First-principles data

fluorinated rutile SnO2(110), with 4.7 terminal F and 4.7 bridging F per nm², recoil ejection of O from the surface, outward normal impulse on the oxygen atom, bound to the surface via 3 tin neighbors and recessed 2.02 Å from the highest atom, 1.29 nm² simulation cell at 0 K by RPBE on r²SCAN geometries (remark: not checked against measurements) → frozen-atom removal energy (to take neutral O far away with every atom frozen) 6.19 eV
surface reaction Si3H8_ads → SiH3SiH2_ads + SiH3_ads at the Si/Ti-terminated (0001) surface of Ti5Si3 by harmonic transition-state theory on rev-vdW-DF2 (remark: this method missed its lab check on barriers; the program warned about an electronic state; it probably has a faster way to split; no saddle, as the path falls straight to the products) → log10 of the forward rate constant in s⁻¹ (200 °C) 12.5, log10 of the forward rate constant in s⁻¹ (300 °C) 12.3, log10 of the forward rate constant in s⁻¹ (400 °C) 12.2, log10 of the backward rate constant in s⁻¹ (300 °C, per site at unit coverages) -4.7, log10 of the reaction probability per collision from the gas (300 °C) 0.0
amorphous mixed oxide of indium, gallium and zinc in the atomic proportions 1:1:2, In atom (bonded to 4 O; 3.88 Å from the defect) at interstitial H (charge +1; as a hydroxyl; nearest metals Zn at 2.3 Å, Zn at 2.4 Å, Ga at 2.8 Å, Zn at 3.1 Å and Ga at 3.2 Å) by r²SCAN (remark: not checked against measurements; a learned potential made the glass; without the cell's charged background, about 0.2 eV higher per unit of positive charge; with the core hole its sign may differ) → initial-state In 1s binding-energy shift (relative to its element's mean in the defect-free film) 0.27 eV, initial-state In 1s binding-energy shift (relative to the same atom without the defect) -0.07 eV
β-trisilicon tetranitride (P63/m), substitutional rhenium impurity at the silicon site (ReSi), charge 0, spin 1/2, about Cs symmetry, nucleus: N with 2 Si at 1.70 to 1.72 Å and 1 Re at 1.89 Å, 1.89 Å from the atom with the most spin by r²SCAN on HSE06 geometries → quadrupole coupling eQVzz/h of ¹⁴N 0.82 MHz, net spin on the atom (in its Voronoi cell) 0.005 electrons
tantalum(III) nitride (TaN) (P-62m), substitutional tungsten impurity at the tantalum site (WTa), lowest-energy inequivalent site, rich limits bounded by the elemental phases or spontaneous vacancy formation, competing compounds not considered by PBEsol on r²SCAN geometries (remark: not checked against measurements; may not be converged with the cell's size) → solution energy (Ta-rich, W from bulk W) 1.84 eV, solution energy (N-rich, W from bulk W) -0.85 eV
Al2O3/4H-SiC(0001) interface with one nearby C atom replaced by Si, in 4H-SiC, 5.8 Å from interface 2 on the C face (000-1) facing Al2O3, bonded to 4 Si by HISS (remark: one site in one model; shallow levels aren't counted) → stable charge with the Fermi level at the VBM of 4H-SiC 1 e, stable charge with the Fermi level at the CBM of 4H-SiC 0.00 e
amorphous In3GaZn2O8 capped with amorphous Al2O3, Al atom (bonded to 3 O at 1.75 to 1.81 Å and 1 In at 2.89 Å; 1.6 Å from the defect's centre; 0.3 Å into the amorphous Al2O3 from the interface) at an O vacancy (charge 0; 0.6 Å into the amorphous In3GaZn2O8 from the interface) in a stack by HSE06 (remark: one small model of the interface) → intrinsic-atomic-orbital (IAO) charge of Al (ground state) 1.00 e
the reaction AlCl3I* → AlCl2I* + Cl* on Al/Cu-terminated η2-CuAl(001) (axes b < c < a) by harmonic transition-state theory on optB88-vdW//rev-vdW-DF2 (remark: the same calculation in rev-vdW-DF2 missed its lab check on barriers) → log10 of the forward rate constant in s⁻¹ (200 °C) 12.5, log10 of the forward rate constant in s⁻¹ (300 °C) 12.5, log10 of the forward rate constant in s⁻¹ (400 °C) 12.5, log10 of the backward rate constant in s⁻¹ (300 °C, per site at unit coverages) 10.1
antipolar Pbca Hf0.5Zr0.5O2 (010) slab in vacuum (6 cation layers), indexed using lattice parameters 10.0, 5.2 and 5.1 Å, alternating planes of hafnium and zirconium, uptake of 2 HF per 51 Å² cell on each face by one-shot HSE06 on r²SCAN+rVV10 orbitals and geometries (remark: not checked against measurements; sensitive to the arrangement of H; the k-mesh can miss a band edge) → electron affinity (from the bulk band edge, face with the higher vacuum level) 2.88 eV, electron affinity (from the bulk band edge, face with the lower vacuum level) 2.81 eV
CH3C(O)OOH + SiF(OH)2(CH2SiH3) reaction yielding CH3COOH + SiF(OH)2(OCH2SiH3) in water, 1 mol dm⁻³ in pure water, undissociated forms, no explicit solvent by r²SCAN-D4/SMD//B3LYP-D4 (remark: checked against only a few measurements) → Gibbs energy of reaction at 25 °C -290.5 kJ/mol
tantalum heminitride (Ta2N) (P-3m1), free-standing 1.78 nm thick (10-10) film, [1-210] transport at 300 K, 20-atomic-layer slab with two Ta-terminated surfaces, each cleaved 0.89 Å above the underlying Ta layer by r²SCAN (remark: not checked against measurements; magnetic here, unlike the bulk, perhaps spuriously; functionals differ widely on its moments) → ballistic conductance per width (Fermi level shifted by -0.2 eV) 10.1 G₀/nm, ballistic conductance per width (Fermi level shifted by -0.1 eV) 10.2 G₀/nm, ballistic conductance per width (Fermi level shifted by +0.1 eV) 11.5 G₀/nm, ballistic conductance per width (Fermi level shifted by +0.2 eV) 12.6 G₀/nm
4H-SiC (P63mc), F on C's site next to Mg on Si's site, 4H polytype, charge +1, on the Si site with 4 C at 1.88 to 1.89 Å and the C site with 4 Si at 1.88 to 1.90 Å, atom: Mg with 3 C at 2.05 to 2.07 Å and 1 F at 2.06 Å, part of the defect by r²SCAN ΔSCF (remark: such values missed their lab check, which had only other elements; the frozen core may make Mg's shifts 10 to 20% too large) → core-level Mg 2p binding-energy shift (relative to Mg on Si's site at charge -2) 2.18 eV, initial-state part of the Mg 2p shift (relative to Mg on Si's site at charge -2) 2.01 eV, final-state (screening) part of the Mg 2p shift (relative to Mg on Si's site at charge -2) 0.17 eV
IrAl (Pm-3m), substitutional rhenium impurity at the aluminum site (ReAl) by r²SCAN (remark: not checked against measurements; the ideal crystal is unstable in this method) → solution energy (against bulk Re and bulk Al) 4.60 eV
N_O near the a-SiO2/a-InGaZnO4 interface, 1.3 Å deep in the a-InGaZnO4 layer measured from interface 1, bonded to 1 Ga and 2 In by HSE06 (remark: one site in one model; includes a wider rearrangement of the stack; not converged with the cell's size; this method missed its lab check) → effective correlation energy U (charge +2) 0.12 eV, effective correlation energy U (charge +1) -0.68 eV
MgO/CaO superlattice (rock salt, (111) orientation), (m, n) = (3, 1) cation planes, stress σ = 0, SG R-3m, pc axes a ≤ b ≤ c by LDA (remark: not checked against measurements) → lattice constant a 4.306 Å, lattice constant b 4.306 Å, lattice constant c 4.306 Å, volume per formula unit 19.96 Å³, largest deviation of a cell angle from 90° 0.2 degrees
amorphous Ga-Zn-O with Ga:Zn = 5:1, O atom (bonded to 3 Ga; 3.74 Å from the defect) at interstitial H (charge +1; as a hydroxyl; nearest metals Ga at 2.3 Å, Ga at 2.3 Å, Ga at 2.5 Å, Ga at 3.3 Å and Ga at 3.3 Å) by r²SCAN (remark: such values missed their lab check; a learned potential made the glass) → quadrupole coupling C_Q of ¹⁷O 5.28 MHz, field-gradient asymmetry η 0.38
amorphous In-Zn-O with In:Zn = 2:1, Zn atom (with a share of the trapped electrons; neighbours O at 1.94, 2.05 and 2.08 Å; nearest metal Zn at 2.41 Å; 1.74 Å from the defect) at an O vacancy with one H 3.7 Å away (charge -1; as H on metal; the missing O was bonded to 1 In and 2 Zn; the metals nearest to the vacant site are Zn at 1.7 Å, In at 1.8 Å, Zn at 1.8 Å, Zn at 3.0 Å and In at 3.4 Å) by r²SCAN ΔSCF (remark: not checked against measurements; a learned potential made the glass; it may ionize in a larger cell; metals trap two of the electrons, and in HSE06 such forms are almost never as stable as charge +1; without the cell's charged background, about 0.2 eV higher per unit of positive charge) → core-level Zn 2p binding-energy shift (relative to its element's mean in the defect-free film) -0.16 eV
threefold-coordinated Si atom with one dangling bond and three N neighbours, near the interface between Si3N4 and GaN(1-100), 4.5 Å into the a-Si3N4 from interface 1 by HISS (remark: one site in one model; shallow levels aren't counted) → stable charge with the Fermi level at the VBM of GaN 1 e, stable charge with the Fermi level at the CBM of GaN -1 e
molybdenum hemicarbide (Mo2C) (Pbcn), substitutional lanthanum impurity at the molybdenum site (LaMo) by PBEsol on r²SCAN geometries (remark: not checked against measurements) → solution energy (against bulk La and bulk Mo) 3.28 eV
decomposition of *SiH(CH3)3 to *SiH(CH3)2 and *CH3 on (CH3)3CN-modified Mo(110) ((CH3)3CN coverage 2.9 nm⁻²), 1.75 nm² surface supercell by harmonic transition-state theory on RPBE//rev-vdW-DF2 (remark: only an estimate, as no saddle converged; may be too fast, as any rise to the separated fragments isn't counted) → log10 of the reaction probability per collision from the gas (300 °C, if the layer doesn't block it) -29.7
H–Ge(111) (one H on each surface Ge), ordered monolayer of the alkene C6H12 (Ge-H* + R-CH=CH2 → Ge-CH2CH2R*, R = butyl), areal density 3.61 nm⁻², 1-molecule supercell by BEEF-vdW on rev-vdW-DF2 geometries (remark: not checked against measurements) → reaction energy per molecule (from the uncoated surface and the gas, negative if favourable) -1.33 eV
wurtzite AlN (P63mc), Ge on Al's site next to Si on Al's site, charge -2, Cs symmetry, local vibrational mode: the only one, mainly a stretch of N-Si by RPBE at r²SCAN's lattice → harmonic wavenumber (72-site cell, one k-point) 1019 cm-1
monoclinic hafnium(IV) oxide, pair made of interstitial nitrogen and a substitutional titanium impurity at the hafnium site (N_{i}–Ti_{Hf}), net spin moment: 0 μB for charge +3, 1 μB for charge +2, metastable defect configuration for charge +3 by DD-r²SCAN (remark: the host also self-traps holes; such barriers missed their lab check, and real ones can be far lower) → classical capture barrier from the configuration-coordinate curves (hole capture at charge +2) 0.00 eV, Marcus capture barrier (hole capture at charge +2) 0.00 eV
gallium(III) antimonide (GaSb) (F-43m), under (111)[1-10] shear, all other stress components relaxed by HSE06 on r²SCAN geometries (remark: on a coarse k-mesh that may miss the band edges) → band gap (at r2SCAN's highest stress) 0.00 eV